| formula | symmetry | method | remark | net magnetic moment μ [μB per atom] |
|---|---|---|---|---|
| CsLiHgSe<sub>2</sub> | I-4m2, tetragonal | DFT (r2SCAN) | - | 0.0 |
| Tb3ScS6 | C2/m | DFT (r2SCAN) | 4f moments left out | 0.0 |
| RbLuMg2Se4 | R-3m | r²SCAN+rVV10 | - | 0.0 |
| hexagonal YFO | P6<sub>3</sub>/mmc, hexagonal | r²SCAN+U | - | 0.0 |
| FeTa<sub>2</sub>Se<sub>6</sub> | Cmcm, orthorhombic | r²SCAN+rVV10 | - | 0.0 |
| SiOCl<sub>2</sub> | P-1, triclinic | r²SCAN+D4 | - | 0.0 |
| CuMn2F6 | P321 | DFT (r2SCAN) | - | 0.6 |
| CrWO<sub>4</sub> | C2/m, monoclinic | r²SCAN+rVV10 | - | 0.0 |